compound, space group, functional, result
cobalt ludwigite (Co3O2(BO3)), -, r2SCAN+U, gap slope with pressure -0.6 meV/GPa; theoretical gap slope with log volume 0.11 eV; theoretical least direct gap slope with log volume 0.11 eV; log moment slope with log volume 0.50; hydrostatic bulk modulus 187 GPa
GaZrMoO6, P42nm, r2SCAN+U, gap slope with pressure -0.5 meV/GPa; theoretical gap slope with log volume 0.12 eV; theoretical least direct gap slope with log volume 0.19 eV; log moment slope with log volume 0.43; hydrostatic bulk modulus 224 GPa
BaAgSb, P-6m2, r2SCAN+rVV10, gap slope with pressure -22.8 meV/GPa; theoretical gap slope with log volume 1.00 eV; theoretical least direct gap slope with log volume -0.72 eV; hydrostatic bulk modulus 43.8 GPa
SiP2O7, P21/c, r2SCAN meta-GGA, gap slope with pressure 64.4 meV/GPa; theoretical gap slope with log volume -11.9 eV; theoretical least direct gap slope with log volume -11.9 eV; hydrostatic bulk modulus 185 GPa
Gd2Si2O7, P21/c, r2SCAN meta-GGA, gap slope with pressure 45.4 meV/GPa; theoretical gap slope with log volume -6.15 eV; theoretical least direct gap slope with log volume -6.25 eV; log moment slope with log volume 0.01; hydrostatic bulk modulus 136 GPa
Ga5O7(OH), P63mc, r2SCAN meta-GGA, gap slope with pressure 51.0 meV/GPa; theoretical gap slope with log volume -9.82 eV; theoretical least direct gap slope with log volume -9.82 eV; hydrostatic bulk modulus 193 GPa
Sr4Te3Se, P2/c, r2SCAN+rVV10, gap slope with pressure -64.5 meV/GPa; theoretical gap slope with log volume 2.50 eV; theoretical least direct gap slope with log volume 2.50 eV; hydrostatic bulk modulus 38.7 GPa
SrLaZnRuO6, Pc, r2SCAN meta-GGA, gap slope with pressure -1.6 meV/GPa; theoretical gap slope with log volume 0.25 eV; theoretical least direct gap slope with log volume 0.22 eV; log moment slope with log volume 0.13; hydrostatic bulk modulus 155 GPa